Computed values

glassy InGaZnO4, O atom (bonded to 2 In and 1 Zn at 1.96 to 2.08 Å), quenched, defect-free, sample ID 3
functional: DFT-r2SCAN
remark: such values missed their lab check; a learned potential made the glass
¹⁷O NMR quadrupolar coupling parameter C_Q: 5.59 MHz
asymmetry parameter of the nuclear quadrupole interaction: 0.06